1. Heusler MnCo2Ge, (001) plane strained biaxially by -3%: GGA-PBEsol mass per unit volume 9.222 g cm⁻³, mean distance to the closest neighbouring atom 2.433 Å, shortest Ge–X distance (X in the first shell) 2.433 Å, first-shell Ge bond distance (max.) 2.433 Å, strain perpendicular to the (001) plane 4.008 %
2. NaLi2Rh3S6 [R-3]: r²SCAN heat of formation -0.97 eV/atom
3. C6H16Al2Cl4N2 [P-1], -0.5% axial strain in the [010] direction: r²SCAN+D3(BJ) calculated energy band gap 6.11 eV
4. RhInCu2 [Pmm2]: GGA-PBEsol K_0 152 GPa
5. Nb4MoGe3 [I4/mcm]: GGA-PBEsol heat of formation -0.51 eV/atom
6. PtCo2 [Fd-3m], UUDD spin arrangement: GGA-PBEsol mean distance to the closest neighbouring atom 2.471 Å
7. Ta3CrAl2C2 [P3m1], (0001) plane strained biaxially by +2%: GGA-PBEsol DOS near E_F (about ±0.2 eV) 0.442 states/eV per atom, strain energy 11.78 meV atom⁻¹, average in-plane stress (tensile positive) 6.553 GPa
8. MgAl2PbO6 [R3]: MACE-MPA-0 (machine-learned potential) K_0 162 GPa
9. COTe [R3m], +2% axial strain in the [11-20] direction: vdW-DF-cx strain energy 0.046 meV atom⁻¹, σ (uniaxial, tension positive) 0.136 GPa
10. Hf5RhRu4 [P4/mmm], (001) plane strained biaxially by +2%: GGA-PBEsol volume per atom 16.9 A^3/atom
11. Hf6RhIn2 [P-62m]: SevenNet-0 (machine-learned potential) heat of formation -0.32 eV/atom
12. Cs2PtF5 [P4/mmm]: r²SCAN optical constant n at 193 nm 1.738, imaginary part of the refractive index at 193 nm 0.148
13. Ge3SnS2Se2 [Pmm2]: GGA-PBEsol (remark: doubtful: it relaxed to a cell whose proportions differ from the given one's by over 8%) heat of formation -0.30 eV/atom
14. Cu7Al [Fm-3m]: r²SCAN+SOC DOS near E_F (about ±0.2 eV) 0.239 states/eV per atom
15. ZrIr2Co [P4/mmm], (100) plane strained biaxially by -1.2%: HISS+SOC calculated energy band gap 0.00 eV
16. PtAuAg2 [R-3m], +1.2% axial strain in the [0001] direction: GGA-PBEsol calculated energy band gap 0.00 eV